DFT results

| Crystal | Case | Method | Remark | Result |
|---|---|---|---|---|
| low-density a-InGaZnO₄ (ρ = 5.53 g/cm³) | O atom (bonded to 1 In and 2 Ga; 2.90 Å from the defect) at an O vacancy (charge +2; the missing O was bonded to 2 In and 1 Ga; nearest metals In at 2.2 Å, Ga at 2.3 Å, In at 2.4 Å, In at 3.3 Å and Ga at 3.6 Å) | r2SCAN | such values missed their lab check; a learned potential made the glass | ¹⁷O quadrupole coupling constant (C_Q) 5.82 MHz; asymmetry parameter of the nuclear quadrupole interaction 0.40 |
| amorphous 2:1:2 indium-gallium-zinc oxide | O atom (bonded to 2 In and 2 Zn; 2.83 Å from the defect) at an O vacancy holding two H (charge 0; as two H on metals; the missing O was bonded to 1 In, 1 Ga and 2 Zn; nearest metals Zn at 2.0 Å, Zn at 2.0 Å, Ga at 2.5 Å, In at 2.8 Å and Zn at 3.1 Å) | r2SCAN | such values missed their lab check; a learned potential made the glass; includes a lasting rearrangement of the glass | ¹⁷O quadrupole coupling constant (C_Q) -2.56 MHz; asymmetry parameter of the nuclear quadrupole interaction 0.61 |
| amorphous In-Ga-Zn oxide (In:Ga:Zn = 3:1:2) | O atom (bonded to 2 In and 2 Zn; 3.07 Å from the defect) at an O vacancy holding two H (charge 0; as two H on metals; the missing O was bonded to 1 In, 1 Ga and 2 Zn; nearest metals Zn at 1.9 Å, Ga at 1.9 Å, Zn at 2.2 Å, In at 2.8 Å and Ga at 3.4 Å) | LAK on r²SCAN geometries | such values missed their lab check; a learned potential made the glass | ¹⁷O quadrupole coupling constant (C_Q) -1.43 MHz |
| amorphous 1:3:2 indium-gallium-zinc oxide | O atom (bonded to 1 In and 2 Ga; 3.95 Å from the defect) at an O vacancy (charge 0; the missing O was bonded to 1 In, 1 Ga and 1 Zn; nearest metals Ga at 1.4 Å, Zn at 1.6 Å, In at 2.4 Å, Ga at 3.1 Å and In at 3.4 Å) | HSE06 on r²SCAN geometries | such values missed their lab check; a learned potential made the glass | ¹⁷O quadrupole coupling constant (C_Q) 5.81 MHz |
| amorphous 2:1:1 indium-gallium-zinc oxide | O atom (neighbours Ga at 1.89 Å (which has 4 O), In at 2.07 Å (4 O), In at 2.30 Å (6 O); 2.07 Å from the defect) at an O vacancy (charge +2; the missing O was bonded to 4 In; nearest metals In at 2.1 Å, In at 2.2 Å, In at 2.6 Å, In at 2.9 Å and In at 3.5 Å) | HSE06 on r²SCAN geometries | such values missed their lab check; a learned potential made the glass | ¹⁷O quadrupole coupling constant (C_Q) 6.75 MHz; asymmetry parameter of the nuclear quadrupole interaction 0.43 |
| amorphous 1:1:2 indium-gallium-zinc oxide | O atom (bonded to 2 In and 2 Zn; 3.25 Å from the defect) at interstitial H (charge -1; as H on metal; nearest metals Zn at 1.7 Å, In at 2.1 Å, Zn at 2.3 Å, Ga at 2.6 Å and In at 3.2 Å) | HSE06 on r²SCAN geometries | such values missed their lab check; a learned potential made the glass; usually not the lowest form at this charge | ¹⁷O quadrupole coupling constant (C_Q) -3.83 MHz |
| amorphous 3:1:1 indium-gallium-zinc oxide | O atom (bonded to 2 In and 1 Ga; 3.51 Å from the defect) at interstitial H (charge +1; as a hydroxyl; nearest metals Zn at 2.5 Å, In at 2.7 Å, Zn at 2.7 Å, In at 2.8 Å and Zn at 2.8 Å) | LAK on r²SCAN geometries | such values missed their lab check; a learned potential made the glass | ¹⁷O quadrupole coupling constant (C_Q) 3.50 MHz |
| amorphous In-Ga oxide (In:Ga = 1:1) | O atom (bonded to 2 In and 1 Ga at 1.88 to 2.32 Å), defect-free, quenched sample 1 | HSE06 on r²SCAN geometries | such values missed their lab check; a learned potential made the glass | ¹⁷O quadrupole coupling constant (C_Q) 4.87 MHz |
| amorphous 1:3:6 indium-gallium-zinc oxide | O atom (bonded to 1 In, 1 Ga and 2 Zn at 1.93 to 2.10 Å), defect-free quenched configuration #2 | LAK on r²SCAN geometries | such values missed their lab check; a learned potential made the glass | ¹⁷O quadrupole coupling constant (C_Q) -2.42 MHz |
| amorphous In-Ga-Zn oxide (In:Ga:Zn = 1:2:1) | O atom (of a hydroxyl; neighbours In at 2.06 Å (which has 6 O), In at 2.17 Å (6 O); H at 0.985 Å; 0.98 Å from the defect) at interstitial H (charge -1; as a hydroxyl; nearest metals In at 2.5 Å, In at 2.6 Å, In at 2.6 Å, Ga at 2.9 Å and In at 3.0 Å) | r2SCAN | such values missed their lab check; a learned potential made the glass; it may ionize in a larger cell; metals trap two of the electrons, and in HSE06 such forms are almost never as stable as charge +1; includes a lasting rearrangement of the glass; the sign means little, as η is near 1 | ¹⁷O quadrupole coupling constant (C_Q) 5.78 MHz; asymmetry parameter of the nuclear quadrupole interaction 0.87 |
| amorphous In-Ga-Zn oxide (In:Ga:Zn = 5:1:3) | O atom (bonded to 2 In and 2 Zn; 2.82 Å from the defect) at interstitial H (charge -1; as H on metal; nearest metals Zn at 1.6 Å, Zn at 1.7 Å, Zn at 2.9 Å, In at 2.9 Å and Ga at 3.0 Å) | r2SCAN | such values missed their lab check; a learned potential made the glass; usually not the lowest form at this charge | ¹⁷O quadrupole coupling constant (C_Q) -2.26 MHz; asymmetry parameter of the nuclear quadrupole interaction 0.77 |
| amorphous Ga-Zn oxide (Ga:Zn = 5:1) | O atom (bonded to 3 Ga; to 4 Ga without the defect; 3.39 Å from the defect) at interstitial H (charge -1; as H on metal; nearest metals Ga at 1.6 Å, Ga at 2.4 Å, Ga at 2.9 Å, Ga at 3.0 Å and Zn at 3.1 Å) | r2SCAN | such values missed their lab check; a learned potential made the glass; usually not the lowest form at this charge | ¹⁷O quadrupole coupling constant (C_Q) 3.40 MHz; asymmetry parameter of the nuclear quadrupole interaction 0.67 |
| amorphous InZnO_x (In/Zn = 1/5) | O atom (bonded to 1 In and 3 Zn; 3.96 Å from the defect) at an O vacancy holding two H (charge 0; as two H on metals; the missing O was bonded to 1 In and 3 Zn; nearest metals Zn at 2.0 Å, Zn at 2.1 Å, In at 2.4 Å, Zn at 2.6 Å and Zn at 2.6 Å) | LAK on r²SCAN geometries | such values missed their lab check; a learned potential made the glass | ¹⁷O quadrupole coupling constant (C_Q) 1.49 MHz |
| amorphous InGaO_x (In/Ga = 3/1) | O atom (bonded to 3 In and 1 Ga at 1.86 to 2.38 Å), defect-free quenched configuration #3 | r2SCAN | such values missed their lab check; a learned potential made the glass | ¹⁷O quadrupole coupling constant (C_Q) 2.02 MHz; asymmetry parameter of the nuclear quadrupole interaction 0.55 |
| amorphous InZnO_x (In/Zn = 1/3) | O atom (neighbours Zn at 1.94 Å (which has 4 O), Zn at 1.98 Å (4 O), Zn at 1.99 Å (5 O), Zn at 2.15 Å (4 O); 3.55 Å from the defect) at an O vacancy (charge 0; the missing O was bonded to 4 Zn; nearest metals Zn at 1.5 Å, Zn at 1.9 Å, Zn at 2.2 Å, Zn at 2.3 Å and Zn at 3.3 Å) | r2SCAN | such values missed their lab check; a learned potential made the glass; includes a lasting rearrangement of the glass | ¹⁷O quadrupole coupling constant (C_Q) -2.87 MHz; asymmetry parameter of the nuclear quadrupole interaction 0.86 |
| amorphous 5:1:6 indium-gallium-zinc oxide | O atom (bonded to 1 In, 1 Ga and 2 Zn; 2.72 Å from the defect) at interstitial H (charge +1; as a hydroxyl; nearest metals Zn at 2.2 Å, Zn at 2.3 Å, Zn at 2.4 Å, In at 2.8 Å and In at 2.9 Å) | HSE06 on r²SCAN geometries | such values missed their lab check; a learned potential made the glass | ¹⁷O quadrupole coupling constant (C_Q) -2.44 MHz |